LDA run on Al1 N3 P2 [C2/m, monoclinic] (remark: doubtful: it includes the strain energy of another functional's geometry) finished: formation enthalpy = -0.4 eV/atom
LDA run on C5 Hf1 Nb2 Ta2 [Imm2, orthorhombic] (remark: doubtful: it includes the strain energy of another functional's geometry) finished: formation enthalpy = -0.7 eV/atom
SevenNet-l3i5 (machine-learned potential) run on Na2 O1 Se1 [P63mc, hexagonal] finished: formation enthalpy = -0.9 eV/atom
PBEsol run on BaPbZr2O6 [Pmm2] finished: atomic volume = 15 Å^3/atom